Calculated properties

- B2O6SnTi (R-3), substitutional vanadium on the Ti site, 1 in 4: PBEsol M_tot per cell 1 Bohr magnetons, highest spin moment of any atom 0.858 Bohr magnetons
- Ti5Hf2C2N5 (C2/m), neutral Hf vacancy, 42-atom cell, from the pure elements: PBEsol defect formation energy 4.73 eV
- (001)-oriented orthorhombic ClO4Tl surface (Pnma), 11.2 Å film: HSEsol+SOC calculated bandgap 5.87 eV
- AgIn3La2 (P3m1), neutral vacancy on the La sublattice (site 2 of 2), 36-atom cell: rev-vdW-DF2 near-Fermi-level density of states (DOS, window half-width ≈ 0.4 eV) 0.586 states/eV per atom
- (100)-oriented ClCuI surface (P-1), 12.1 Å film: LDA (remark: doubtful: it includes the strain energy of another functional's geometry) surface formation energy 0.37 J/m^2
- (11-20)-oriented Al2In2NP3 surface (P3m1), 5.8 Å film: mTASK ionization energy 5.43 eV
- S2Se2VW (Pm), neutral S self-interstitial, 24-atom cell: PBEsol near-Fermi-level density of states (DOS, window half-width ≈ 0.4 eV) 0.416 states/eV per atom, spin polarization near EF -3.53 %, M_tot per cell 0.932 Bohr magnetons, highest spin moment of any atom 0.345 Bohr magnetons
- (010)-oriented AuNaSe2 surface (P21/c), 16.7 Å film: PBEsol surface formation energy 0.70 J/m^2
- W2V2S7Se (Cm), neutral V vacancy (site 1 of 2), 24-atom cell: rVV10 (remark: doubtful: it relaxed to a cell whose proportions differ from the given one's by over 8%) near-Fermi-level density of states (DOS, window half-width ≈ 0.4 eV) 0.273 states/eV per atom, spin polarization near EF -2.43 %, M_tot per cell 0.851 Bohr magnetons, highest spin moment of any atom 0.305 Bohr magnetons
- Br3CsK2 (Immm), neutral vacancy on the Br sublattice (site 2 of 2), 30-atom cell: r²SCAN M_tot per cell 1 Bohr magnetons, highest spin moment of any atom 0.024 Bohr magnetons
- Ba4AuGa (P4/mmm), La substituting for Ba (next to 5 Ba and 4 Ga), 1 in 16: PBEsol near-Fermi-level density of states (DOS, window half-width ≈ 0.4 eV) 0.953 states/eV per atom
- PtTa2 (I4/mcm): HSE06 near-Fermi-level density of states (DOS, window half-width ≈ 0.2 eV) 0.463 states/eV per atom
- (11-20)-oriented CHf2Sb surface (R-3m), 8.5 Å film: HSE06 calculated bandgap 0.00 eV
- (110)-oriented ClCsF surface (I4/mmm), 6.0 Å film: HSE06 calculated Eg (direct) 4.979 eV
- (10-10)-oriented BrCa2H3 surface (P-3m1), 10.0 Å film: LDA ionization energy 3.57 eV
- (110)-oriented BrCl4Na5 surface (C2/m), 3.8 Å film: SevenNet-l3i5 (machine-learned potential) surface formation energy 0.32 J/m^2